| formula | space group | case | method | remark | top zone-centre optical mode [cm^-1] |
|---|---|---|---|---|---|
| InSbSe3 | R3m | -0.75% biaxial strain in the (0001) plane | r2SCAN+D3(BJ) | without LO-TO splitting | 215 |